Simulation summary

When an O atom (bonded to 2 Ga and 1 Zn at 1.79 to 1.94 Å) in amorphous In-Ga-Zn-O (In:Ga:Zn = 1:1:2) (non-defective cell, melt-quench realization 6) is calculated with HSE06 on r²SCAN geometries (remark: such values missed their lab check; a learned potential made the glass), the ¹⁷O quadrupole coupling constant (C_Q) is 5.58 MHz.